- S3 Se5 Ti3 V1 (P3m1, trigonal), uniaxially strained by +1.5% along [1-100]: rev-vdW-DF2 volume 20.4 Å³/atom
- Fe2 Hf1 (Fd-3m, cubic): r2SCAN+SOC density of states within about 0.2 eV of the Fermi level 0.488 states/eV per atom, largest spin moment on one atom 2.229 μB, largest orbital moment on one atom, in size 0.042 μB
- LaVNO (P4/mmm): TPSS magnetic moment 0.00 μB/atom
- C12H10P2Te2 (P1, triclinic), P = 6 GPa: HSE06+D3(BJ) theoretical band gap 0.84 eV